crystal & case & theory & remark & lowest segregation energy, referenced to a substitutional site in bulk Mo (negative values favour segregation) [eV] \\
\hline
Mo(Sn) Σ3 (111)/[1-10] symmetric tilt grain boundary, bcc Mo host with Sn at the boundary & one solute atom per 0.69 nm² & RPBE & the same calculation in r2SCAN missed its lab check & -1.04 \\